Computed values

We ran optB86b-vdW on LuNiGa5 in P4/mmm and found that its DOS within ~0.2 eV of E_F is 0.380 states/eV per atom. When SrSiF in R-3m is calculated with r2SCAN meta-GGA, the formation energy from the elements is -2.30 eV/atom. We ran HSE06 hybrid DFT on LiBSe2 in I-42d (-1.5% uniaxial strain along [001]) and found that its cell volume per atom is 17.5 Å^3/atom. We ran PET-MAD-S 1.6 (machine-learned potential) on Ga5N3PAs in Imm2 and found that its Debye temperature from elastic constants is 463.9 K. We ran r2SCAN meta-GGA on the barium chromium fluoride BaCrF6 in Fm-3m (collinear up-up-down state) (remark: doubtful: the cells may be in different spin or electronic states, so their differences needn't come from the stated change) and found that its DOS within ~0.4 eV of E_F is 0.472 states/eV per atom, its spin polarization ratio near the Fermi energy is 26.07 %, its maximum local spin moment is 1.685 μB and its total energy with respect to the solution started from parallel spins is -22.42 meV per Cr atom. When Sb2Se2Te in R3m is calculated with r²SCAN+rVV10, the formation energy from the elements is -0.23 eV/atom. We ran DFT (PBEsol) on intermetallic TiCo4Pt in F-43m (remark: without LO-TO splitting) and found that its highest-frequency Γ mode without LO–TO splitting is 380 cm⁻¹. When intermetallic NiAg2Sn3 in P3m1 is calculated with optPBE-vdW, the cell volume per atom is 22.2 Å^3/atom. We ran PET-OMat-S (machine-learned potential) on K3Ag2AuAs2 in P21/m and found that its polycrystalline shear wave velocity is 1.323 km/s and its Debye temperature from elastic constants is 143.7 K. When VW3S4Te4 in P3m1 is calculated with rMS-RPBEl (remark: doubtful), the maximum local spin moment is 0.995 μB. When CrWTiHf2N5 in Imm2 is calculated with r2SCAN meta-GGA, the DOS within ~0.2 eV of E_F is 0.379 states/eV per atom, the spin polarization ratio near the Fermi energy is -15.94 % and the maximum local spin moment is 2.587 μB. When Ge4SSeTe2 in C2/m is calculated with SevenNet-0 (machine-learned potential), the incompressibility is 60 GPa.